DFT results

RPBE//r²SCAN+rVV10 predicts that the reaction O-H* + SiMe3(NC4H8) → O-SiMe2(NC4H8)* + CH4 (first ligand exchange) on α-cristobalite SiO2(101) with single silanols (one OH per surface Si) at 4.9 per nm² (slab model with a 1.63 nm² lateral cell) (remark: r2SCAN+rVV10 missed its lab check on barriers) has a surface reaction barrier from the adsorbed reactant, E_act of 1.97 eV, an apparent activation energy (TS relative to the separated reactants) of 1.99 eV and a barrier for the back reaction of the adsorbed products of 2.86 eV.
RPBE//r²SCAN+rVV10 predicts that the etch step (*O)(*Si)(*SiH)SiF + HF(g) + H2O(g) → (*O)(*SiH)SiF2 + *SiH + H2O(g) (HF breaking the Si-Si back bond, with H2O as the proton's relay; O inserted in one of its back bonds) on H-Si(100) surface (2×1, 1 H on each dimer atom) (simulation box with 1.18 nm² in-plane area) (remark: r2SCAN+rVV10 missed its lab check on barriers; a higher saddle may lie on the way; the saddle covers only a later part of the step) has an E(TS) − E(adsorbed reactants) of 1.13 eV and an E(TS) − E(separated reactants) of 0.97 eV.